Simulation summary

We ran r2SCAN shifted to the HSE06 gap on ScHS (space group P$\bar{6}$m2) and found that its n$_{⊥c}$ (λ = 589 nm) is 3.41 and its refractive index at 589 nm for light polarized along c is 3.26.
When RaBPO$_5$ (space group P3$_2$21) is calculated with r2SCAN shifted to the HSE06 gap, the n$_{⊥c}$ (λ = 589 nm) is 1.66 and the refractive index at 589 nm for light polarized along c is 1.68.